First-principles data

According to LAK on r2SCAN geometries, a Ga atom (bonded to 4 O; 3.00 Å from the defect) at an O vacancy holding two H (charge 0; as two H on metals; the missing O was bonded to 2 In and 2 Zn; nearest metals In at 2.0 Å, Zn at 2.2 Å, In at 2.3 Å, Zn at 2.5 Å and Zn at 3.5 Å) in InGaZnO4 in a low-density amorphous state at 5.53 g/cm³ (remark: such values missed their lab check; a learned potential made the glass) has a ⁷¹Ga C_Q of 15.0 MHz.
At the LAK on r2SCAN geometries level, a Ga atom (bonded to 5 O; 3.17 Å from the defect) at interstitial H (charge +1; as a hydroxyl; nearest metals Ga at 2.4 Å, Ga at 2.4 Å, Ga at 2.7 Å, Ga at 2.8 Å and Ga at 3.2 Å) in non-crystalline In–Ga–Zn oxide with [In]:[Ga]:[Zn] = 1:2:1 (remark: such values missed their lab check; a learned potential made the glass; includes a lasting rearrangement of the glass) shows a ⁷¹Ga C_Q of -14.7 MHz.
According to HSE06 on r2SCAN geometries, a Ga atom (bonded to 4 O; 2.14 Å from the defect) at an O vacancy (charge 0; the missing O was bonded to 3 Ga; nearest metals Ga at 1.4 Å, Ga at 1.7 Å, Ga at 2.1 Å, Ga at 3.5 Å and Ga at 3.5 Å) in amorphous In-Ga-Zn oxide (In:Ga:Zn = 1:3:2) (remark: such values missed their lab check; a learned potential made the glass) has a ⁷¹Ga C_Q of -20.9 MHz.
According to r2SCAN, a Ga atom (bonded to 5 O at 1.92 to 1.97 Å) in amorphous Ga2O3 (a-Ga2O3) (no defects, quench #4) (remark: such values missed their lab check; a learned potential made the glass) has a ⁷¹Ga C_Q of 16.3 MHz and an asymmetry parameter η of the electric field gradient tensor of 0.37.